Simulation summary

Formula & Symmetry & Theory & Result \\
\hline
Rb2NiMnCl6 & P4/mmm & r2SCAN+U+rVV10 & D_calc 3.46 g cm⁻³; decomposition energy ΔE_d (compound minus competing phases) 19 meV/atom \\
BeNi2Si & P2_1 & DFT (r2SCAN) & D_calc 6.42 g cm⁻³; decomposition energy ΔE_d (compound minus competing phases) -22 meV/atom; atomisation energy per atom 4.96 eV per atom; total DOS at the Fermi energy 0.25 per eV per atom \\
Cu7BaK3S6 & C2/m & DFT (r2SCAN) & D_calc 4.08 g cm⁻³; decomposition energy ΔE_d (compound minus competing phases) -8 meV/atom; atomisation energy per atom 3.79 eV per atom \\
ZnFe3O6 & R3 & r2SCAN+U & D_calc 5.41 g cm⁻³; decomposition energy ΔE_d (compound minus competing phases) 71 meV/atom \\